With HSE06 ΔSCF on r²SCAN+rVV10 geometries, we obtain for an O atom (bonded to W) of intact adsorbed WOF4 on α-cristobalite SiO2(101) surface with 4.9 single silanol groups per nm² (surface coverage 0.61 nm⁻²) (remark: its lab check passed, but had no case like this) an EB(O 1s) (adsorbate-free surface E_vac = 0, calibrated to one experimental line) of 538.39 eV and an O 1s chemical shift referenced to the substrate's own O 1s line of 0.44 eV.